Calculations on the (001) surface of FeRuO4 in P21/c (ending in 2 O over FeRu) with r²SCAN yield a γ_surf of 1.31 J/m².

With r²SCAN, we obtain for the (110) surface of Mg2Ir5GaB2 in P4/mbm (ending in half a plane of Ga over MgIr2) a γ_surf of 1.95 J/m².

Calculations on the (001) facet of orthorhombic TiIrP in No. 62 (top layer Ir, then P) with r²SCAN yield a γ_surf of 2.28 J/m².

Calculations on the (111) facet of β-tungsten monoboride in No. 63 (top layer B, then W) with r²SCAN yield a γ_surf of 2.32 J/m².

Calculations on the (001) facet of orthorhombic Ag3Sn (top layer AgSn, then 2 Ag) with r²SCAN yield a γ_surf of 0.68 J/m².

With r²SCAN, we obtain for the (101) facet of tetragonal MnNi4 in No. 87 (top layer half a layer of Mn, then Ni) a γ_surf of 2.42 J/m².

With r²SCAN, we obtain for the (0001) facet of rhombohedral Ca3Ni7B2 in No. 166 (top layer half a layer of Ni, then Ca) a γ_surf of 1.33 J/m².

Calculations on the (101) facet of tetragonal tantalum borate in No. 141 (top layer BO, then O) with r²SCAN yield a γ_surf of 1.01 J/m².

With r2SCAN+rVV10, we obtain for the (010) facet of monoclinic tellurium dioxide in No. 15 (top layer Te, then 2 O) a γ_surf of 0.36 J/m².

With r²SCAN, we obtain for the (110) facet of orthorhombic NiPdSi2 in No. 26 (top layer Si, then Si and NiPd) a γ_surf of 1.41 J/m².

With r²SCAN, we obtain for the (011) surface of NbPSe in Immm (ending in Se over P) a γ_surf of 0.40 J/m².

Calculations on the (0001) facet of hexagonal HoHg3 in No. 194 (top layer HoHg3, then HoHg3) with r²SCAN yield a γ_surf of 0.74 J/m².

Calculations on the (110) facet of orthorhombic Hf4C3O in No. 65 (top layer half a layer of CO, then 2 Hf) with r²SCAN yield a γ_surf of 2.65 J/m².

Calculations on the (001) surface of Y2IrAgC in P4/mmm (ending in half a plane of IrAg over Y2C) with r²SCAN yield a γ_surf of 2.03 J/m².

Calculations on the (10-11) facet of trigonal SrZn2N2 in No. 164 (top layer Zn, then N) with r²SCAN yield a γ_surf of 0.71 J/m².

With r²SCAN, we obtain for the (001) facet of tetragonal BaCu9Ge4 in No. 140 (top layer half a layer of Ba, then 2 Cu) a γ_surf of 1.02 J/m².

With r²SCAN, we obtain for the (001) facet of kusachiite (copper bismuth oxide) (top layer CuO4, then 4 Bi) a γ_surf of 0.48 J/m².

Calculations on the (001) surface of Dy2Co(SO4)2(TeO3)2 in P-1 (ending in half a plane of Co over O) with r2SCAN+U yield a γ_surf of 0.64 J/m².

With r²SCAN, we obtain for the (110) facet of cubic MgAg2In in No. 225 (top layer MgAg2In, then MgAg2In) a γ_surf of 0.77 J/m².

With r²SCAN, we obtain for the (10-12) surface of TiPtGa in P63/mmc (ending in PtGa over 2 Ti) a γ_surf of 1.60 J/m².

With r2SCAN+rVV10, we obtain for the (20-1) facet of monoclinic Y2BiGaS6 in No. 11 (top layer S, then Bi) a γ_surf of 0.36 J/m².

Calculations on the (130) facet of orthorhombic SrLuCuSe3 in No. 63 (top layer Cu, then SrSe) with r²SCAN yield a γ_surf of 0.50 J/m².

With r²SCAN, we obtain for the (100) surface of BaAu2(SO4)4 in C2/m (ending in 2 O over S2O2) a γ_surf of 0.20 J/m².

Calculations on the (110) facet of cubic NiCoCr4S8 in No. 216 (top layer half a layer of S, then half a layer of Cr, half a layer of S and NiCoCr2S4) with r²SCAN yield a γ_surf of 1.11 J/m².